Formula; Symmetry; Case; Functional; Result
Mg4GeSiO8; P3m1; -; HSE06@PBE; "theoretical largest E_g near the Fermi energy 5.834 eV; theoretical gap between the highest occupied and lowest unoccupied levels 5.834 eV"
Al3Ga2As4Sb; R3m; (11-20) slab, slab thickness = 8.2 Å; PBEsol; specific surface energy 0.68 J/m²